compound; symmetry; system; method; surface energy averaged over both terminations [J/m²]; average of the principal surface stresses (mean of both faces, tension positive) [N/m]
manganese aluminum silicide Mn3Al2Si3; P-1; (001) face, terminated by a half layer of Si, with Mn and Al beneath and, on the other side, terminated by a half layer of Si, with Mn beneath; DFT-r2SCAN; 1.79; 0.5